Computed values

Task: estimate the PBEsol on r²SCAN+rVV10 geometries result for an isolated slab with 6 metal-atom layers built from bulk P21/c ZrO2 in the (001) orientation (2 × 1 lateral supercell, no passivation, Zn_Zr ×1 and V_O ×1 per 54 Å² cell, dopants in the mid-slab layers) (remark: not checked against measurements; the doped film is only metastable).
Answer: dissolution energy of wurtzite ZnO in the host, releasing monoclinic ZrO2 1.537 eV per Zn and absolute change in vacuum-level offset upon doping 0.20 eV

Q: What does r²SCAN+rVV10 give for a Pca2_1 Hf0.5Zr0.5O2 (100) slab in vacuum (6 cation layers) (polar axis ∥ c, Hf–Zr alternating planes, 1×2 cell, bare, 1 Zn on Hf and 1 V_O per 51 Å² cell, dopants at the outermost cation layer of the lower-vacuum-level face (as found before doping)) (remark: not checked against measurements)?
A: The dissolution energy of wurtzite ZnO in the host, releasing monoclinic HfO2 is -0.071 eV per Zn and the Δ(ΔE_vac) on doping (higher minus lower vacuum-level face of the undoped film) is 0.00 eV.